DFT results

[DFT-PBE] MnNi4B2Si [I4/mcm]: volume = 9.8 Å³/atom
[GFN1-xTB (tight binding)] GeSi6C [Pm], +0.8% uniaxial strain along [010]: density of states within about 0.2 eV of the Fermi level = 0.063 states/eV per atom, energy relative to the unstrained cell = 0.387 meV/atom, uniaxial stress, positive in tension = 1.002 GPa
[DFT (LDA)] MgSnO2 [Imma], +1.5% uniaxial strain along [010]: volume = 16.1 Å³/atom
[AM05] ordered CoNiSi0.5Ge1.5 [Pm] (remark: doubtful: it includes the strain energy of another functional's geometry): formation energy = -0.43 eV/atom